{"formula": "CoPtGeSi", "sg": "Pmc21", "case": "(010) surface, 6.0 Å film", "xc": "r2SCAN meta-GGA", "surface energy [J/m²]": 1.92}